First-principles data

bixbyite In2O3, Fe_In defect, charge +2, spin 3/2, on the In site with 6 O at a mean 2.18 Å, about S6 symmetry, nucleus: In with 6 O at 2.10 to 2.33 Å, 3.33 Å from the atom with the most spin, mean of 6 alike / DD-PBE0 on HSE06 geometries (remark: the sign means little, as η is near 1) / CQ(¹¹⁵In): 178 MHz
InGaZnO4 (P2/m), v_In–Sn_In pair, Ga and Zn ordered in rows, charge -1, spin 1/2, on the In site with 6 O at a mean 2.19 Å and the In site with 6 O at a mean 2.19 Å, about C1 symmetry, nucleus: In with 6 O at 2.09 to 2.27 Å, 2.23 Å from the atom with the most spin / DD-PBE0 on HSE06 geometries / CQ(¹¹⁵In): 158 MHz / ∫(ρ↑ − ρ↓) dV over the atom's Voronoi cell: -0.005 electrons